Simulation summary

HSE06 hybrid DFT gives interstitial O atom in a symmetric Pt(111)/amorphous Al₂O₃/Pt(111) structure (1.5 Å from the electrode's outer plane at interface 2, 9.9×10¹³ per cm²) (remark: one site in one model; includes a wider rearrangement of the stack; run without spin; not checked against measurements) a defect formation energy for electrons exchanged with the electrode Fermi level, with respect to O₂ molecules of -1.16 eV.